compound	space group	case	functional	remark	result
Co2Pt2Ni3	I4/mmm	-	PET-OMat-S (machine-learned potential)	-	softest optical mode frequency at q = 0 (negative if unstable) 67.23 cm^-1
TaNb₂C₃	P4/nmm, No. 129	(100)-oriented surface, d_slab = 4.7 Å	HSE06	-	work function φ 4.0 eV
CuFe₂Ge₂	Pmma, No. 51	neutral Fe-on-Ge antisite (6-fold site), 30-atom supercell, referenced to the pure elements	r2SCAN	doubtful	defect formation enthalpy ΔHf 0.5 eV
Ti2NbMn3	P4/mmm	Ta substituting for Ti, 1 in 8	PBEsol	-	ΔE_sub -0.1 eV
HfPt₄S₂Se₈	-	Sb dopant on a Se site (site 6 of 8) in a sheet, 1 out of 16	r2SCAN	doubtful	work function φ 5.6 eV
ordered Sn₀.₅Si₀.₂₅Ge₀.₂₅SSe	P1, No. 1	-	HSE06+D3	-	mean atomic volume 23 Å3/atom
Co2Pd6Ni	Fmmm	(001) surface, 11.4 Å film	HSE06	doubtful: the cells may be in different spin or electronic states, so their differences needn't come from the stated change	largest local magnetic moment (spin contribution) 2.507 μB
Pd₃Au₁₂In	P4/mmm, No. 123	-	HSE06	-	DOS near EF (about ±0.4 eV) 0.230 states/eV per atom
Hf₄MoC₅	R3̄m, No. 166	neutral C vacancy (site 2 of 3), 30 atoms/cell	PBEsol	-	DOS near EF (about ±0.4 eV) 0.290 states/eV per atom
BaNi2Sn2O7	I4/mmm	-	r2SCAN	not the ground state	largest local magnetic moment (spin contribution) 1.695 μB
RuIrO₄	I4₁md, No. 109	-	HISS	-	theoretical band gap 0.0 eV
Al4NP3	Cm	-	PBEsol	-	Voigt–Reuss–Hill shear modulus 52.20 GPa; polycrystalline Young's modulus (Hill) 133.5 GPa; polycrystalline Poisson's ratio ν (Hill average) 0.279; hardness (Vickers, empirical estimate) 7.882 GPa